DFT results

H₂S on the bare NiAl(110) surface, intact molecule, surface coverage 1.08 nm^-2; RPBE; length of the shortest adsorbate-to-surface S-Ni bond 2.35 angstrom
H₂S(ads) on clean Ni(100), intact molecule, surface coverage 1.04 nm^-2; vdW-DF2 (remark: at best metastable, as a reacted form is lower in r2SCAN+rVV10); length of the shortest adsorbate-to-surface S-Ni bond 2.27 angstrom
H₂S/NiSi(010), clean surface, Pnma setting (b shortest), intact molecule, surface coverage 0.89 nm^-2; vdW-DF2 (remark: the thin slab distorts; the surface is metastable, as it has a lower form; at best metastable, as a reacted form is lower in r2SCAN+rVV10; a bond of the surface opens); length of the shortest adsorbate-to-surface S-Ni bond 2.34 angstrom